Computed values

## hexagonal Ru (P63/mmc, #194), interstitial N paired with F sitting off-centre in the Ru vacancy, 96-site supercell, 3.54 Å apart, sharing no host neighbours, F beside 3 Ru, N beside 6 Ru
RPBE on rescaled r2SCAN geometries results
remark: not checked against measurements; may include binding to the vacancy beside F; the interaction reaches far, so further shells and periodic images may matter
binding energy of the complex (positive if association is favoured): 0.357 eV

## cubic Cu (Fm-3m, #225), Mn-Ru complex formed by replacing two Cu atoms with one Mn and one Ru, 108-site supercell
RPBE on rescaled r2SCAN geometries results
remark: the same calculation in r2SCAN missed its lab check on indium's pairs in Cu and Ag
binding energy Eb in the most energetically favorable arrangement identified (positive values indicate attraction): 0.246 eV

## cubic Mo (Im-3m, #229), interstitial carbon atom paired with a substitutional phosphorus atom on the molybdenum site, 108-site supercell
PBEsol on rescaled r2SCAN geometries results
remark: not checked against measurements; the interaction reaches far, so further shells and periodic images may matter
binding energy Eb in the most energetically favorable arrangement identified (positive values indicate attraction): 0.885 eV